## rutile SnO2, Ga substitutional on Sn next to an Al substitutional on Sn (Ga_Sn–Al_Sn), charge -1, spin 1/2, about Cs symmetry, nucleus: Sn with 6 O at 2.06 to 2.09 Å, 4.75 Å from the atom with the most spin
DD-PBE0 on HSE06 geometries results
net spin on the atom (in its Voronoi cell): -0.001 electrons

## a bilayer of GaSe-type In2SSe (S-In-In-Se from the bottom) on GaSe-type In2SSe (Se-In-In-S from the bottom) midway between AbbA BaaB and AbbA CbbC stacking, sites lettered from the bottom, anions in capitals
DFT (LDA) results
remark: not checked against measurements
energy relative to AbbA BaaB stacking: 21.62 meV per unit cell
interlayer spacing between the facing atomic planes: 2.928 Å

## gaseous Si(OMe)3(O2CH), name: (formato)trimethoxysilane
G0W0@ωB97X-D3(BJ)//ωB97X-D3(BJ) results
binding energy of occupied level 1 (counted from the highest, with levels of like energy grouped): 11.2 eV
binding energy of occupied level 2 (counted from the highest, with levels of like energy grouped): 11.3 eV
binding energy of occupied level 3 (counted from the highest, with levels of like energy grouped): 11.6 eV
binding energy of occupied level 4 (counted from the highest, with levels of like energy grouped): 12.0 eV
binding energy of occupied level 5 (counted from the highest, with levels of like energy grouped): 12.4 eV
binding energy of occupied level 6 (counted from the highest, with levels of like energy grouped): 12.8 eV

## the aqueous cleavage of the Si-C bond of Si(OH)3-CH2SiH3 (a cluster model of SiC or SiCO) by HF with H3O⁺, 3 further explicit waters, etchant at 1 mol/L, its parts already together, dissociative path
r²SCAN-D4/SMD//B3LYP-D4 results
remark: this method missed its lab check
Gibbs energy of the reactant complex relative to the separated reactants (25 °C): 16.8 kJ/mol

## CH3O* on Ir(211) at an acac precoverage of 1.6 nm⁻², 1.82 nm² cell, acac: acetylacetonate
RPBE//rev-vdW-DF2 results
remark: the same calculation in rev-vdW-DF2 missed its lab check on clean surfaces; the layer has a lower arrangement that the search missed; the search may have missed a lower arrangement of the layer; the clean surface's cell may differ in width
change in adsorption energy from the clean surface (positive if weaker): 0.13 eV

## (0001) surface of α-quartz SiO2 bearing 9.7 geminal silanols per nm², recoil ejection of Si(OH)2 from the surface, kick along the outward normal to the group Si(OH)2 as a whole, which has 2 Si-O bonds to the surface and whose Si lies 1.00 Å below the highest atom, 1.44 nm² cell at 0 K, one trajectory after a recoil of 17.04 eV, the departing fragment being the kicked atoms with any ligands that hung on them, less any that have broken away
r²SCAN molecular dynamics results
remark: may be off, as the trajectory didn't conserve energy well
kinetic energy of the departing fragment along the normal (at 183.05 fs): 0.27 eV
kinetic energy of the departing fragment along the normal (at 254.7 fs): 0.30 eV
kinetic energy of the departing fragment along the normal (at 310.47 fs): 0.11 eV

## the reaction RuCl2(CO)3* → RuCl2(CO)2* + CO* on Ru/Si-terminated CsCl-type RuSi(110) precovered with 14.4 Si per nm², 0.97 nm² cell
optB88-vdW//rev-vdW-DF2 results
remark: the same calculation in rev-vdW-DF2 missed its lab check on clean surfaces' barriers; the barrier may be too high, as the path starts above the reactants' lowest state; only an estimate, as no saddle converged
energy of the transition state relative to the gas-phase reactant: -1.56 eV
energy of the transition state less that on the clean surface, both relative to the gas: 1.09 eV

## thermal ALD of Ti5Si3 on Si/Ti-terminated Ti5Si3(0001) from Ti(N(CH3)2)2Cl2, then SiCl4, then H2, doses: 10 Pa for 2 s then 100 Pa for 10 s then 100 Pa for 10 s, with 5 s purges
a mean-field microkinetic model on r²SCAN+rVV10//rev-vdW-DF2 (worse than guessing on published processes) results
remark: this model missed its lab check; growth from the precursor alone may be false; the model has no sink for the precursor's carbon, so any that stays limits growth; some by-products' volatility is assumed; no growth of Ti5Si3; that may be false, as this functional puts deposition too far uphill
net Si growth per cycle (100 °C): 0.00 atoms/nm²
net Ti growth per cycle (100 °C): 0.00 atoms/nm²

## Nb [Im-3m], Bi solute substituting for Nb at the screw dislocation with Burgers vector 1/2⟨111⟩, Burgers vector 1/2⟨111⟩, line along ⟨111⟩, one defect per 8.5 Å of line
RPBE on PBEsol geometries results
remark: the same calculation in r2SCAN missed its lab check in other metals; only the best place tried, as it's hardly bound or is repelled
binding energy to the dislocation (positive if they attract): -0.04 eV

## AlH2Cp adsorbed on Al/Cu-terminated η2-CuAl(001) (axes b < c < a)
optB88-vdW//rev-vdW-DF2 results
remark: the same calculation in rev-vdW-DF2 missed its lab check
formation energy (against AlH2Cp(g)): -2.19 eV
formation energy (against Al(s), CH4(g) and H2(g)): 4.21 eV

## diamond-cubic Ge [Fd-3m], O in an interstitial position next to a monovacancy (O_i–Va_Ge), net spin 1 μB at charge -1 and 0 μB at charge -2
DFT (r2SCAN) results
remark: such values missed their lab check
emission width at 0 K (hole capture at charge -2): 0.08 eV

## titanium-doped Hf0.75Zr0.25O2, monoclinic P21/c polymorph, 3.12% cation-site doping, stress-free, one quasi-random Hf23Zr8TiO64 cell
hybrid DFT (HSE06) results
remark: not checked against measurements
mean optical permittivity: 4.38

## CoSi2 [Fm-3m], one excess Rh atom, having taken the site of one Co, which it pushed off
RPBE results
remark: not checked against measurements
formation energy relative to that of Rh's most stable site (extreme Co-rich limit, where a native defect costs no energy): 0.02 eV
formation energy relative to that of Rh's most stable site (extreme Si-rich limit, where a native defect costs no energy): 0.92 eV
formation energy relative to that of Rh's most stable site (chemical potentials midway between their two extremes): 0.47 eV

## the aqueous equilibrium [Ti(H2O)6]³⁺ + NO3⁻ ⇌ [Ti(NO3)(H2O)5]²⁺ + H2O, ligand, in any protonation state: nitrate
PBE0-D3(BJ)/SMD//B3LYP-D4 with no outer waters results
remark: the same calculation in ωB97M-V/SMD missed its lab check; the method's mean absolute error on like measurements is 10.0 log units
log10 of the binding constant at 25 °C: 5.3

## initially adsorbate-free Al(110) slab with F added at an areal density of 4.4 nm⁻², recoil ejection of F from the surface, kick along the outward normal to the F atom, which has 1 F-Al bond to the surface and is outermost, 0.90 nm² cell at 0 K, one trajectory after a recoil of 8.506 eV
r²SCAN molecular dynamics results
gain in potential energy (at 6.01 fs): 1.65 eV
gain in potential energy (at 13.02 fs): 3.55 eV
gain in potential energy (at 20.02 fs): 4.75 eV
gain in potential energy (at 30.24 fs): 5.76 eV
gain in potential energy (at 42.34 fs): 6.39 eV
gain in potential energy (at 55.81 fs): 6.53 eV

## amorphous GaZnO_x (Ga/Zn = 1/5), O atom (bonded to 4 Zn; 2.96 Å from the defect) at an O vacancy holding one H (charge +1; as H on metal; the missing O was bonded to 1 Ga and 2 Zn; nearest metals Zn at 1.7 Å, Zn at 1.9 Å, Ga at 2.4 Å, Zn at 2.8 Å and Zn at 2.8 Å)
DFT (r2SCAN) results
remark: such values missed their lab check; a learned potential made the glass
quadrupole coupling C_Q of ¹⁷O: 2.46 MHz
field-gradient asymmetry η: 0.41